Crystal	Space group	Functional	Formation energy [eV/atom]
CdBaO2	P3_121, #152	r2SCANh	-1.98
In3Ho5	P6_3/mcm, #193	r2SCAN meta-GGA	-0.51
K2NiF4-type FeK2F4	-	r2SCAN+U+rVV10	-2.85
TiNI	Pmmn, #59	DFT (PBE)	-1.16